DFT results

Within optB88-vdW//rev-vdW-DF2, Cl elimination from cyclo[CH(SiCl)CHCHCHCH]* to cyclo[CH(Si)CHCHCHCH]* + Cl* on HfSi(210) with Si termination (axes b < c < a) (remark: the same calculation in rev-vdW-DF2 missed its lab check) is found to have an activation energy from the adsorbed reactant of 0.18 eV.
Within RPBE//rev-vdW-DF2, the reaction Al(C$_{2}$H$_{5}$)$_{3}$* → Al(C$_{2}$H$_{5}$)$_{2}$* + C$_{2}$H$_{5}$* on Al-terminated Al$_{3}$Ta(110) whose surface already holds 7.2 CH$_{3}$ per nm² (slab cell with a surface area of 1.4 nm²) (remark: it may split as it lands; the layer has a lower arrangement that the search missed; only an estimate, as no saddle converged; the reactant is unbound in this method, so this means little) is found to have an activation energy from the adsorbed reactant of 3.01 eV.
Within RPBE//rev-vdW-DF2, the reaction Hf(NH)Cl2* → Hf(HCl)NCl* on Hf/N-terminated HfN(100) is found to have an activation energy from the adsorbed reactant of 2.84 eV.
Within optB88-vdW//rev-vdW-DF2, CCCC(CF$_{3}$)O(ads) → CCCC(CF$_{2}$)O(ads) + F(ads) on Al/Cu-terminated θ-CuAl$_{2}$(101) (remark: the same calculation in rev-vdW-DF2 missed its lab check; the surface itself rearranges) is found to have an activation energy from the adsorbed reactant of 0.36 eV.
Within rev-vdW-DF2, the dissociation step O$_{2}$(a) → 2 O(a) over Rh(211) with an adlayer of 2.8 CH$_{2}$CHCH$_{2}$ per nm² (slab cell with a surface area of 1.07 nm²) (remark: this method missed its lab check on clean surfaces' barriers) is found to have an activation energy from the adsorbed reactant of 0.27 eV and a change in transition-state energy from the clean surface, with both energies relative to the gas of 0.32 eV.
the reaction Ti(CH3)2Cp2* → Ti(CH2)(CH3)Cp2* + H* on N/Ti-terminated TiN(100) was studied in r²SCAN+rVV10//rev-vdW-DF2 (remark: the same calculation in rev-vdW-DF2 missed its lab check), where its activation energy from the adsorbed reactant equals 1.22 eV and its transition-state energy referenced to the vapour-phase reactant equals 0.14 eV.
Within RPBE//rev-vdW-DF2, SiH$_{2}$I$_{2}$* → SiHI$_{2}$* + H* on the Si-terminated NiSi$_{2}$(111) surface with 7.8 CO/nm² preadsorbed (slab cell with a surface area of 1.15 nm²) (remark: the surface itself rearranges; the layer rearranges into a lower form than its reference; the layer has a lower arrangement that the search missed; counts from the reactant's rearranged layer; the top may be too high, as its layer is in a higher form than the reactant's; the layer is metastable; the reactant is unbound in this method, so this means little) is found to have an activation energy from the adsorbed reactant of 1.06 eV.
the reaction SiBr* → Br* + Si* on Si-terminated ZrSi2(021) (axes c < a < b) was studied in optB88-vdW//rev-vdW-DF2 (remark: the same calculation in rev-vdW-DF2 missed its lab check), where its activation energy from the adsorbed reactant equals 0.44 eV.
the reaction Mo((CH3)3CN)(N(CH3)2)2* → Mo((CH3)3CN)(N(CH3)2)* + N(CH3)2* on Si-terminated Mo5Si3(110) was studied in rev-vdW-DF2 (remark: this method missed its lab check; the barrier may be too low, as DFT didn't follow the whole path), where its activation energy from the adsorbed reactant equals 0.06 eV.
AlH(CH$_{3}$)$_{2}$* → Al(CH$_{3}$)$_{2}$* + H* on the Al-terminated RuAl(100) surface with 11.2 CO/nm² preadsorbed (slab cell with a surface area of 1.07 nm²) was studied in optB88-vdW//rev-vdW-DF2 (remark: the same calculation in rev-vdW-DF2 missed its lab check on clean surfaces' barriers; an adsorbed state may be short-lived; the surface itself rearranges; the layer rearranges into a higher form than its reference, and a lower one may exist), where its activation energy from the adsorbed reactant equals 1.92 eV.
loss of one H atom from adsorbed CH$_{3}$NH to the surface, forming CH$_{3}$N* and H*, on Al-terminated Ni$_{2}$Al$_{3}$(10$\bar{1}$1) was studied in RPBE//rev-vdW-DF2, where its activation energy from the adsorbed reactant equals 1.69 eV.
Within rev-vdW-DF2, N$_{2}$H$_{4}$* → NH$_{2}$NH* + H* on Ru(0001) precovered with 2.0 tmm nm⁻² (1.02 nm² cell, tmm: trimethylenemethane) (remark: this method missed its lab check on clean surfaces' barriers) is found to have an activation energy from the adsorbed reactant of 0.71 eV, a reverse activation barrier from the separately adsorbed products of 1.62 eV and a change in transition-state energy from the clean surface, with both energies relative to the gas of 0.26 eV.
the reaction cyclo[C(CH2CH3)(SiI2)CHCHCHCH]* → cyclo[C(CH2CH3)(SiI)CHCHCHCH]* + I* on Ni/Si-terminated NiSi(010) (axes b < a < c) was studied in RPBE//rev-vdW-DF2 (remark: may include a sideways shift of the top layer, which this method favours), where its activation energy from the adsorbed reactant equals 0.22 eV.
the reaction Mo(PhEt)2* → Mo(PhEt)* + PhEt* on Mo(110) precovered with 9.1 NH per nm² (1.75 nm² cell, PhEt: ethylbenzene) was studied in r²SCAN+rVV10//rev-vdW-DF2 (remark: the same calculation in rev-vdW-DF2 missed its lab check on clean surfaces' barriers; the program warned about an electronic state; the layer has a lower arrangement that the search missed; the path may rise further; only an estimate, as no saddle converged), where its activation energy from the adsorbed reactant equals 1.56 eV.
splitting of AlH$_{3}$(N(CH$_{3}$)$_{3}$)* into AlH$_{3}$* and N(CH$_{3}$)$_{3}$* on the Ir(111) surface precovered with 6.8 Cl per nm² (slab cell with a surface area of 1.03 nm²) was studied in RPBE//rev-vdW-DF2 (remark: an adsorbed state may be short-lived; it may split as it lands; only an estimate, as no saddle converged), where its activation energy from the adsorbed reactant equals 1.25 eV.
the reaction Co(iPr-amd)* → Co(CH3CH(CH3)NC(CH2)NCH(CH3)CH3)* + H* on Co/Si-terminated CoSi2(110) (iPr-amd: N,N'-diisopropylacetamidinate) was studied in rev-vdW-DF2 (remark: this method missed its lab check; a much lower path may exist), where its activation energy from the adsorbed reactant equals 1.66 eV.
the reaction SiH3Cl* → SiH2Cl* + H* on Ni-terminated δ-Ni2Si(100) (axes b < a < c) precovered with 2.9 PF3 per nm² (1.05 nm² cell) was studied in rev-vdW-DF2 (remark: this method missed its lab check on clean surfaces' barriers; an adsorbed state may be short-lived; it may split as it lands), where its activation energy from the adsorbed reactant equals 0.00 eV.
the cleavage of adsorbed SiHCl$_{3}$ to adsorbed SiHCl$_{2}$ plus adsorbed Cl on Ru/Si-terminated CsCl-type RuSi(110) precovered to 6.2 CO per nm² (slab cell with a surface area of 0.97 nm²) was studied in rev-vdW-DF2 (remark: this method missed its lab check on clean surfaces' barriers; DFT didn't follow the whole path), where its activation energy from the adsorbed reactant equals 1.24 eV and its transition-state energy referenced to the vapour-phase reactant equals 0.76 eV.
Within RPBE//rev-vdW-DF2, loss of one H atom from adsorbed CH$_{3}$C(CH$_{3}$)N to the surface, forming CH$_{3}$C(CH$_{2}$)N* and H*, on Al-terminated NiAl(100) is found to have an activation energy from the adsorbed reactant of 1.12 eV.
CH$_{3}$NC(CH$_{3}$)(O)NCH$_{2}$(ads) → CH$_{3}$NC(CH$_{3}$)O(ads) + CH$_{2}$N(ads) on Co(0001) was studied in r²SCAN+rVV10//rev-vdW-DF2 (remark: the same calculation in rev-vdW-DF2 missed its lab check), where its activation energy from the adsorbed reactant equals 0.49 eV.
the MoSi$_{2}$(110) surface step COH(a) → CO(a) + H(a) (tetragonal phase, Mo/Si-terminated) was studied in optB88-vdW//rev-vdW-DF2 (remark: the same calculation in rev-vdW-DF2 missed its lab check), where its activation energy from the adsorbed reactant equals 0.96 eV.
the reaction Al(CH3)3Cl* → Al(CH3)3* + Cl* on Al-terminated D023-ZrAl3(110) was studied in optB88-vdW//rev-vdW-DF2 (remark: the same calculation in rev-vdW-DF2 missed its lab check), where its activation energy from the adsorbed reactant equals 0.53 eV.
Within RPBE//rev-vdW-DF2, MoO$_{2}$Cl$_{2}$(ads) → MoO$_{2}$Cl(ads) + Cl(ads) on Mo$_{3}$Si(110) (Si termination, I precoverage 5.9 nm⁻²) (slab cell with a surface area of 1.35 nm²) (remark: the barrier may be far too high, as the path may not begin at the reactant's lowest pose; the layer rearranges into a higher form than its reference, and a lower one may exist; the reactant is unbound in this method, so this means little) is found to have an activation energy from the adsorbed reactant of 1.37 eV.
Within rev-vdW-DF2, the reaction Al(Me-amd)(CH3)* → Al(Me-amd)* + CH3* on Al/Cu-terminated η2-CuAl(001) (axes b < c < a) (Me-amd: N,N'-dimethylacetamidinate) (remark: this method missed its lab check) is found to have an activation energy from the adsorbed reactant of 1.73 eV.
Within optB88-vdW//rev-vdW-DF2, the reaction Si3H8* → SiH3SiHSiH3* + H* on Si-terminated tetragonal WSi2(112) precovered with 4.0 N(CH3)2 per nm² (1.24 nm² cell) (remark: the same calculation in rev-vdW-DF2 missed its lab check on clean surfaces' barriers) is found to have an activation energy from the adsorbed reactant of 1.20 eV, a reverse activation barrier from the separately adsorbed products of 1.49 eV and a transition-state energy referenced to the vapour-phase reactant of 0.60 eV.
the reaction CHOH* → CH* + OH* on Si/Ti-terminated C54-TiSi2(131) (axes a < b < c) was studied in r²SCAN+rVV10//rev-vdW-DF2 (remark: the same calculation in rev-vdW-DF2 missed its lab check), where its activation energy from the adsorbed reactant equals 0.25 eV.
Within optB88-vdW//rev-vdW-DF2, Cl loss from adsorbed SiH$_{2}$Cl$_{2}$ to give SiH$_{2}$Cl* and Cl* on the Co/Si termination of CoSi(100) after preadsorption of 3.4 CH$_{2}$CHCH$_{2}$/nm² (slab cell with a surface area of 1.17 nm²) (remark: the same calculation in rev-vdW-DF2 missed its lab check on clean surfaces' barriers; the layer rearranges into a higher form than its reference, and a lower one may exist; an adsorbed state may be short-lived; it may split as it lands; the saddle has no imaginary mode on a rigid slab) is found to have an activation energy from the adsorbed reactant of 0.41 eV.
Within optB88-vdW//rev-vdW-DF2, the reaction AlH(CH3)2* → Al(CH3)2* + H* on Al-terminated Al3Ti(110) precovered with 3.6 N(CH3)2 per nm² (1.4 nm² cell) (remark: the same calculation in rev-vdW-DF2 missed its lab check on clean surfaces' barriers; the layer rearranges into a higher form than its reference, and a lower one may exist; an adsorbed state may be short-lived; it may split as it lands; only an estimate, as no saddle converged) is found to have an activation energy from the adsorbed reactant of 0.07 eV.
the reaction Ti(CH3)2Cp2* → Ti(CH3)2(Cp)* + (Cp)* on Si-terminated TiSi(210) (axes b < c < a) was studied in r²SCAN+rVV10//rev-vdW-DF2 (remark: the same calculation in rev-vdW-DF2 missed its lab check; DFT didn't follow the whole path; the saddle is mainly another motion than the bond's breaking), where its activation energy from the adsorbed reactant equals 1.42 eV and its transition-state energy referenced to the vapour-phase reactant equals 0.30 eV.
the reaction TaH2(NH3)Cp2* → TaH(NH3)Cp2* + H* on N-terminated ε-TaN(10-11) was studied in RPBE//rev-vdW-DF2 (remark: an adsorbate's ring lies on the surface, and has nearly left its metal), where its activation energy from the adsorbed reactant equals 0.36 eV.